DFT results

Compound, Symmetry, Case, Theory, Result
Ag2CdSnS4, #121, -, r²SCAN, lowest optical phonon at the zone centre (negative if imaginary) 35.60 cm⁻¹; mean lattice thermal conductivity at 300 K 0.948 W/(m K); lattice thermal conductivity across the c axis at 300 K 1.063 W/(m K); lattice thermal conductivity along the c axis at 300 K 0.716 W/(m K); mean lattice thermal conductivity at 300 K with a single isotope of each element 0.952 W/(m K)
HfV3S3Se5, P3m1, on the lattice of HfSn3S3Se5, HISS, calculated band gap 0.00 eV
Hf2ZrGa3, #65, +2.25% (001) biaxial strain, HSE06, volume 18.9 Å³/atom
Mn2FeNi9, #164, -, HSE06, net moment 1.44 μB/atom
BaMgAlSn2, I-4m2, +2.25% shear strain between [001] and [100], TPSS, calculated band gap 0.00 eV
HgTl2PbBr4, C2/m, -1.5% biaxial strain in the (010) plane, SCAN0, calculated band gap 3.36 eV
Pb2Nb2O7, Cmc21, -, r²SCAN, hole mass (harmonic mean over directions) 1.628 m_e
LaTaN2Se, #99, -, PBEsol, hole mass (harmonic mean over directions) 0.362 m_e; shear modulus (Hill average) 44.87 GPa; Young's modulus (Hill average) 118.9 GPa; elastic constant C11 214.1 GPa; elastic constant C12 101.7 GPa